DFT results

Calculations on a Ga atom (bonded to 4 O; 3.33 Å from the defect) at interstitial H (charge -1; as H on metal; nearest metals In at 1.9 Å, In at 1.9 Å, Ga at 2.3 Å, In at 3.2 Å and Ga at 3.3 Å) in amorphous In-Ga oxide (In:Ga = 2:1) with LAK on r2SCAN geometries (remark: such values missed their lab check; a learned potential made the glass; usually not the lowest form at this charge) yield a quadrupole coupling C_Q of ⁷¹Ga of 24.8 MHz. With HSE06 on r2SCAN geometries, we obtain for a Ga atom (bonded to 4 O; 1.93 Å from the defect) at an O vacancy (charge 0; the missing O was bonded to 3 Ga; nearest metals Ga at 1.5 Å, Ga at 1.7 Å, Ga at 1.9 Å, Ga at 3.6 Å and Ga at 3.6 Å) in amorphous indium-gallium oxide (1:5 In:Ga) (remark: such values missed their lab check; a learned potential made the glass) a quadrupole coupling C_Q of ⁷¹Ga of -24.8 MHz. Calculations on a Ga atom (bonded to 4 O and 1 H; to 4 O without the defect; 1.68 Å from the defect) at an O vacancy holding one H (charge +1; as H on metal; the missing O was bonded to 2 Ga and 1 Zn; nearest metals Zn at 1.6 Å, Ga at 1.7 Å, Ga at 3.1 Å, Ga at 3.1 Å and Ga at 3.3 Å) in non-crystalline In–Ga–Zn oxide with [In]:[Ga]:[Zn] = 1:4:1 with HSE06 on r2SCAN geometries (remark: such values missed their lab check; a learned potential made the glass) yield a quadrupole coupling C_Q of ⁷¹Ga of 11.8 MHz. With LAK on r2SCAN geometries, we obtain for a Ga atom (neighbours O at 1.84, 1.94, 1.95 and 2.01 Å; H at 1.64 Å; nearest metal Ga at 3.06 Å; 1.64 Å from the defect) at an O vacancy holding one H (charge +1; as H on metal; the missing O was bonded to 1 In and 2 Ga; nearest metals Ga at 1.9 Å, In at 2.2 Å, Ga at 2.3 Å, Ga at 3.1 Å and Ga at 3.7 Å) in amorphous In-Ga oxide (In:Ga = 1:2) (remark: such values missed their lab check; a learned potential made the glass; the sign means little, as η is near 1) a quadrupole coupling C_Q of ⁷¹Ga of -6.2 MHz and a field-gradient asymmetry η of 0.96. With r2SCAN with semicore states, we obtain for a Ga atom (bonded to 5 O at 1.90 to 2.02 Å) in amorphous Ga2O3 (defect-free, quenched sample 7) (remark: such values missed their lab check; a learned potential made the glass) a quadrupole coupling C_Q of ⁷¹Ga of 15.0 MHz. With r²SCAN, we obtain for a Ga atom (bonded to 4 O; 3.83 Å from the defect) at an O vacancy (charge +2; the missing O was bonded to 1 Ga and 3 Zn; nearest metals Ga at 2.2 Å, Zn at 2.7 Å, Zn at 2.8 Å, Zn at 2.8 Å and Zn at 3.1 Å) in amorphous gallium-zinc oxide (1:1 Ga:Zn) (remark: such values missed their lab check; a learned potential made the glass; includes a lasting rearrangement of the glass) a quadrupole coupling C_Q of ⁷¹Ga of 18.6 MHz and a field-gradient asymmetry η of 0.14. Calculations on a Ga atom (bonded to 4 O; 3.19 Å from the defect) at interstitial H (charge -1; as H on metal; nearest metals Ga at 1.9 Å, In at 1.9 Å, Ga at 3.0 Å, Ga at 3.2 Å and Ga at 3.3 Å) in amorphous In-Ga-Zn oxide (In:Ga:Zn = 2:3:1) with r²SCAN (remark: such values missed their lab check; a learned potential made the glass; usually not the lowest form at this charge) yield a quadrupole coupling C_Q of ⁷¹Ga of 13.2 MHz and a field-gradient asymmetry η of 0.66. With r²SCAN, we obtain for a Ga atom (neighbours O at 1.92, 1.94, 2.01 and 2.11 Å; H at 1.71 Å; nearest metal Ga at 2.85 Å; 1.71 Å from the defect) at interstitial H (charge -1; as H on metal; nearest metals Ga at 1.7 Å, Zn at 1.7 Å, Ga at 3.0 Å, Ga at 3.1 Å and Ga at 3.2 Å) in amorphous Ga-Zn oxide (Ga:Zn = 5:1) (remark: such values missed their lab check; a learned potential made the glass; usually not the lowest form at this charge; includes a lasting rearrangement of the glass) a quadrupole coupling C_Q of ⁷¹Ga of 16.4 MHz and a field-gradient asymmetry η of 0.59.